We ran r²SCAN+rVV10 on YIF8 in P21 (no spin) and found that its volume is 15.0 Å³ per atom.

We ran r2SCAN on Li3BaHoO4 in Pnma and found that its volume is 12.2 Å³ per atom.

We ran r²SCAN+rVV10 on MgBeSe2 in I-42d, No. 122 and found that its volume is 21.1 Å³ per atom.

When BeB2O4 in Pna2_1, No. 33 is calculated with r2SCAN, the volume is 7.0 Å³ per atom.